m-ZrO2, interstitial oxygen (O_{i}), spin state with total moment 0 μB for defect charge +2 and 1 μB for defect charge +1
functional: DFT (r2SCAN)
remark: one charge is never the lowest (negative U); this method missed its lab check
(2+/+) double donor level above the valence band: 0.14 eV
(2+/+) double donor level below the conduction band: 4.01 eV

MgZnO2 (Pmc21), Al on Zn's site, an ordered alloy
functional: DD-RSH-CAM + a hydrogenic model with r2SCAN's band mass
remark: the host's gap may be too wide; this method missed its lab check
(+/0) donor level above the valence band: 5.65 eV
donor ionization energy (+/0): 0.08 eV